Computed values

crystal; case; functional; remark; result
a-In-Ga-O (cation ratio In:Ga = 2:1); "O atom (bonded to 3 In and 1 Ga; 3.76 Å from the defect) at an O vacancy holding one H (charge -1; as H on metal; the missing O was bonded to 2 In and 1 Ga; nearest metals Ga at 1.9 Å, In at 2.1 Å, In at 2.3 Å, In at 3.2 Å and Ga at 3.3 Å)"; LAK on r2SCAN geometries; "such values missed their lab check; a learned potential made the glass; metals trap two of the electrons, and in HSE06 such forms are almost never as stable as charge +1"; C_Q(¹⁷O) -1.27 MHz
amorphous In-Ga oxide (In:Ga = 3:1); "O atom (bonded to 4 In; 2.96 Å from the defect) at an O vacancy (charge +2; the missing O was bonded to 3 In; nearest metals In at 2.5 Å, In at 2.6 Å, In at 2.9 Å, Ga at 3.1 Å and In at 3.2 Å)"; HSE06 on r2SCAN geometries; "such values missed their lab check; a learned potential made the glass; includes a lasting rearrangement of the glass"; C_Q(¹⁷O) -3.79 MHz
a-Ga-Zn-O (cation ratio Ga:Zn = 1:2); "O atom (bonded to 1 Ga and 3 Zn; 3.04 Å from the defect) at an O vacancy (charge 0; the missing O was bonded to 1 Ga and 3 Zn; nearest metals Zn at 1.6 Å, Zn at 1.7 Å, Ga at 1.8 Å, Zn at 2.3 Å and Zn at 3.5 Å)"; r²SCAN; "such values missed their lab check; a learned potential made the glass"; "C_Q(¹⁷O) 3.59 MHz; EFG asymmetry parameter η 0.40"
a-Ga-Zn-O (cation ratio Ga:Zn = 2:1); "O atom (bonded to 2 Ga and 1 Zn; 2.76 Å from the defect) at an O vacancy with one H 2.2 Å away (charge -1; as H on metal; the missing O was bonded to 2 Ga and 1 Zn; the metals nearest to the vacant site are Ga at 1.2 Å, Zn at 1.9 Å, Ga at 2.4 Å, Ga at 2.7 Å and Zn at 3.1 Å)"; r²SCAN; "such values missed their lab check; a learned potential made the glass; metals trap two of the electrons"; "C_Q(¹⁷O) 5.67 MHz; EFG asymmetry parameter η 0.26"
amorphous In-Ga-Zn-O (In:Ga:Zn = 1:3:2); "O atom (neighbours Ga at 1.82 Å (which has 4 O), Zn at 1.87 Å (3 O), Zn at 1.90 Å (4 O); 2.38 Å from the defect) at an O vacancy holding two H (charge 0; as two H on metals; the missing O was bonded to 1 Ga and 3 Zn; nearest metals Zn at 1.7 Å, Zn at 2.0 Å, Ga at 2.3 Å, Zn at 2.9 Å and Ga at 3.2 Å)"; LAK on r2SCAN geometries; "such values missed their lab check; a learned potential made the glass"; "C_Q(¹⁷O) 4.89 MHz; EFG asymmetry parameter η 0.54"
low-density amorphous InGaZnO₄ (5.53 g/cm³); "O atom (bonded to 2 In and 2 Ga; 3.35 Å from the defect) at an O vacancy with one H 2.2 Å away (charge -1; as H on metal; the missing O was bonded to 2 In and 1 Ga; the metals nearest to the vacant site are In at 1.4 Å, In at 1.9 Å, Ga at 2.9 Å, Zn at 3.0 Å and Ga at 3.1 Å)"; r²SCAN; "such values missed their lab check; a learned potential made the glass; it may ionize in a larger cell; metals trap two of the electrons, and in HSE06 such forms are almost never as stable as charge +1"; "C_Q(¹⁷O) -2.96 MHz; EFG asymmetry parameter η 0.66"
amorphous In-Ga-Zn-O (In:Ga:Zn = 1:1:2); O atom (bonded to 1 In, 1 Ga and 2 Zn at 1.85 to 2.31 Å), defect-free, quenched sample 8; r2SCAN with semicore states; "such values missed their lab check; a learned potential made the glass"; C_Q(¹⁷O) -3.42 MHz
amorphous Ga₂O₃ (a-Ga₂O₃); "O atom (bonded to 3 Ga; 3.04 Å from the defect) at an O vacancy (charge 0; the missing O was bonded to 2 Ga; nearest metals Ga at 1.4 Å, Ga at 1.6 Å, Ga at 2.7 Å, Ga at 3.6 Å and Ga at 3.6 Å)"; LAK on r2SCAN geometries; "such values missed their lab check; a learned potential made the glass"; C_Q(¹⁷O) 6.27 MHz
a-In-Zn-O (cation ratio In:Zn = 2:1); "O atom (neighbours Zn at 2.06 Å (which has 4 O), In at 2.14 Å (3 O), In at 2.18 Å (6 O), In at 2.22 Å (6 O); 2.82 Å from the defect) at an O vacancy holding one H (charge -1; as H on metal; the missing O was bonded to 3 In; nearest metals In at 1.8 Å, In at 2.1 Å, In at 2.7 Å, In at 3.5 Å and In at 3.6 Å)"; LAK on r2SCAN geometries; "such values missed their lab check; a learned potential made the glass; it may ionize in a larger cell; metals trap two of the electrons, and in HSE06 such forms are almost never as stable as charge +1; the sign means little, as η is near 1"; "C_Q(¹⁷O) 1.17 MHz; EFG asymmetry parameter η 0.82"
amorphous In-Zn oxide (In:Zn = 1:3); O atom (bonded to 1 In and 3 Zn at 1.95 to 2.28 Å) (the higher in coupling of 2 such), defect-free, quenched sample 5; LAK on r2SCAN geometries; "such values missed their lab check; a learned potential made the glass"; C_Q(¹⁷O) 2.82 MHz
amorphous In-Ga oxide (In:Ga = 1:5); O atom (bonded to 1 In and 2 Ga at 1.98 to 2.08 Å), defect-free, quenched sample 7; LAK on r2SCAN geometries; "such values missed their lab check; a learned potential made the glass"; C_Q(¹⁷O) -3.87 MHz
amorphous In-Ga-Zn-O (In:Ga:Zn = 3:1:2); "O atom (bonded to 2 In and 2 Zn; 2.79 Å from the defect) at interstitial H (charge -1; as H on metal; nearest metals Zn at 1.6 Å, Zn at 1.8 Å, Zn at 3.0 Å, Zn at 3.6 Å and Ga at 3.7 Å)"; LAK on r2SCAN geometries; "such values missed their lab check; a learned potential made the glass; usually not the lowest form at this charge; includes a lasting rearrangement of the glass; the sign means little, as η is near 1"; C_Q(¹⁷O) -1.31 MHz
a-In-Zn-O (cation ratio In:Zn = 1:1); "O atom (bonded to 2 In and 1 Zn; 3.61 Å from the defect) at an O vacancy holding one H (charge -1; as H on metal; the missing O was bonded to 1 In and 2 Zn; nearest metals Zn at 1.7 Å, In at 1.9 Å, Zn at 2.0 Å, Zn at 3.1 Å and Zn at 3.4 Å)"; LAK on r2SCAN geometries; "such values missed their lab check; a learned potential made the glass; it may ionize in a larger cell; metals trap two of the electrons, and in HSE06 such forms are almost never as stable as charge +1"; C_Q(¹⁷O) 3.28 MHz
a-In-Ga-O (cation ratio In:Ga = 1:1); "O atom (bonded to 2 In and 1 Ga; 2.69 Å from the defect) (the lower in coupling of 2 such) at an O vacancy holding two H (charge 0; as two H on metals; the missing O was bonded to 3 In and 1 Ga; nearest metals In at 1.9 Å, In at 2.1 Å, Ga at 2.4 Å, In at 2.5 Å and In at 3.9 Å)"; HSE06 on r2SCAN geometries; "such values missed their lab check; a learned potential made the glass"; C_Q(¹⁷O) 4.64 MHz
amorphous In-Ga-Zn oxide (In:Ga:Zn = 4:1:1); "O atom (bonded to 2 In and 1 Zn; 3.91 Å from the defect) at interstitial H (charge +1; as a hydroxyl; nearest metals In at 2.5 Å, Zn at 2.5 Å, In at 2.6 Å, In at 2.8 Å and In at 3.0 Å)"; r²SCAN; "such values missed their lab check; a learned potential made the glass"; "C_Q(¹⁷O) 4.25 MHz; EFG asymmetry parameter η 0.20"
amorphous In-Ga-Zn-O (In:Ga:Zn = 5:1:3); "O atom (bonded to 2 In and 2 Zn; 3.72 Å from the defect) at an O vacancy (charge +2; the missing O was bonded to 2 In and 2 Zn; nearest metals In at 2.1 Å, Zn at 2.4 Å, In at 2.6 Å, Zn at 2.8 Å and Zn at 2.8 Å)"; r²SCAN; "such values missed their lab check; a learned potential made the glass; includes a lasting rearrangement of the glass"; "C_Q(¹⁷O) 1.12 MHz; EFG asymmetry parameter η 0.43"
amorphous In-Ga-Zn-O (In:Ga:Zn = 3:2:1); O atom (bonded to 3 In and 1 Zn at 2.02 to 2.21 Å), defect-free, quenched sample 4; r2SCAN with semicore states; "such values missed their lab check; a learned potential made the glass"; C_Q(¹⁷O) 1.58 MHz
amorphous In-Zn oxide (In:Zn = 5:1); "O atom (bonded to 1 In and 3 Zn; 3.53 Å from the defect) at an O vacancy (charge +2; the missing O was bonded to 1 In and 2 Zn; nearest metals In at 2.2 Å, Zn at 2.3 Å, Zn at 2.5 Å, In at 3.2 Å and In at 3.7 Å)"; HSE06 on r2SCAN geometries; "such values missed their lab check; a learned potential made the glass"; C_Q(¹⁷O) -3.34 MHz
amorphous Ga-Zn oxide (Ga:Zn = 5:1); "O atom (neighbours Ga at 1.87 Å (which has 4 O), Ga at 1.92 Å (4 O), Ga at 1.92 Å (4 O); 2.08 Å from the defect) at an O vacancy (charge +2; the missing O was bonded to 4 Ga; nearest metals Ga at 2.0 Å, Ga at 2.1 Å, Ga at 2.3 Å, Ga at 2.4 Å and Ga at 3.6 Å)"; r²SCAN; "such values missed their lab check; a learned potential made the glass"; "C_Q(¹⁷O) 7.43 MHz; EFG asymmetry parameter η 0.17"
amorphous In-Ga-Zn-O (In:Ga:Zn = 2:3:1); "O atom (bonded to 2 In, 1 Ga and 1 Zn; 2.69 Å from the defect) at an O vacancy holding one H (charge -1; as H on metal; the missing O was bonded to 1 In, 1 Ga and 1 Zn; nearest metals In at 1.8 Å, Zn at 2.1 Å, Ga at 2.3 Å, In at 3.2 Å and In at 3.3 Å)"; r²SCAN; "such values missed their lab check; a learned potential made the glass; it may ionize in a larger cell; metals trap two of the electrons, and in HSE06 such forms are almost never as stable as charge +1; includes a lasting rearrangement of the glass"; "C_Q(¹⁷O) -2.50 MHz; EFG asymmetry parameter η 0.21"
a-Ga-Zn-O (cation ratio Ga:Zn = 1:1); "O atom (bonded to 2 Ga and 1 Zn; 4.00 Å from the defect) at interstitial H (charge -1; as a hydroxyl; nearest metals Zn at 2.4 Å, Zn at 2.5 Å, Ga at 2.6 Å, Zn at 2.7 Å and Ga at 2.9 Å)"; LAK on r2SCAN geometries; "such values missed their lab check; a learned potential made the glass; metals trap two of the electrons"; C_Q(¹⁷O) 4.48 MHz
amorphous In-Ga-Zn-O (In:Ga:Zn = 1:4:1); "O atom (bonded to 2 Ga; to 1 In and 2 Ga without the defect; 3.87 Å from the defect) at interstitial H (charge -1; as a hydroxyl; nearest metals Ga at 2.3 Å, Zn at 2.6 Å, Ga at 2.6 Å, In at 2.8 Å and Zn at 2.9 Å)"; HSE06 on r2SCAN geometries; "such values missed their lab check; a learned potential made the glass; metals trap two of the electrons, and in HSE06 such forms are almost never as stable as charge +1; includes a lasting rearrangement of the glass"; C_Q(¹⁷O) 5.50 MHz
amorphous In-Ga-Zn-O (In:Ga:Zn = 5:1:6); "O atom (bonded to 4 Zn; 2.90 Å from the defect) at an O vacancy with one H 2.1 Å away (charge -1; as H on metal; the missing O was bonded to 2 In and 2 Zn; the metals nearest to the vacant site are In at 1.4 Å, Zn at 2.2 Å, Zn at 2.6 Å, Zn at 2.7 Å and In at 2.7 Å)"; HSE06 on r2SCAN geometries; "such values missed their lab check; a learned potential made the glass; the structure isn't a minimum in HSE06; it may ionize in a larger cell; metals trap two of the electrons, and in HSE06 such forms are almost never as stable as charge +1"; C_Q(¹⁷O) 3.55 MHz
a-Ga-Zn-O (cation ratio Ga:Zn = 1:5); "O atom (bonded to 4 Zn; 3.08 Å from the defect) at interstitial H (charge -1; as H on metal; nearest metals Zn at 1.7 Å, Zn at 1.8 Å, Zn at 2.9 Å, Zn at 3.0 Å and Ga at 3.1 Å)"; HSE06 on r2SCAN geometries; "such values missed their lab check; a learned potential made the glass; usually not the lowest form at this charge"; C_Q(¹⁷O) 2.64 MHz
amorphous In-Ga-Zn-O (In:Ga:Zn = 1:2:1); "O atom (bonded to 1 In, 1 Ga and 2 Zn; 2.85 Å from the defect) at interstitial H (charge +1; as a hydroxyl; nearest metals Ga at 2.4 Å, Zn at 2.6 Å, Ga at 2.7 Å, Ga at 3.3 Å and In at 3.4 Å)"; HSE06 on r2SCAN geometries; "such values missed their lab check; a learned potential made the glass"; C_Q(¹⁷O) 3.13 MHz
a-In-Zn-O (cation ratio In:Zn = 1:2); O atom (bonded to 1 In and 3 Zn at 1.98 to 2.33 Å), defect-free, quenched sample 5; r2SCAN with semicore states; "such values missed their lab check; a learned potential made the glass"; C_Q(¹⁷O) 3.57 MHz
amorphous In-Ga-Zn-O (In:Ga:Zn = 1:3:6); "O atom (bonded to 1 Ga and 3 Zn; 3.12 Å from the defect) at an O vacancy holding one H (charge +1; as H on metal; the missing O was bonded to 4 Zn; nearest metals Zn at 2.0 Å, Zn at 2.0 Å, Zn at 2.9 Å, Zn at 2.9 Å and Zn at 3.3 Å)"; LAK on r2SCAN geometries; "such values missed their lab check; a learned potential made the glass"; C_Q(¹⁷O) -1.88 MHz
a-In-Ga-O (cation ratio In:Ga = 1:2); "O atom (bonded to 1 In and 2 Ga; 3.94 Å from the defect) at an O vacancy (charge +2; the missing O was bonded to 1 In and 2 Ga; nearest metals In at 2.4 Å, Ga at 2.5 Å, Ga at 2.6 Å, Ga at 2.8 Å and Ga at 3.2 Å)"; r²SCAN; "such values missed their lab check; a learned potential made the glass; includes a lasting rearrangement of the glass"; "C_Q(¹⁷O) 5.17 MHz; EFG asymmetry parameter η 0.59"